Simulation summary

compound & space group & theory & result \\
\hline
CaC$_{2}$O$_{2}$N$_{2}$ & #161 & r²SCAN & volume 11.0 Å³/atom \\
anti-Ruddlesden-Popper Ca$_{4}$Sb$_{2}$O & #139 & G₀W₀@HSE06 & least direct gap by G0W0 from HSE06 2.41 eV; excess of the least direct gap over the band gap by G0W0 from HSE06 0.23 eV \\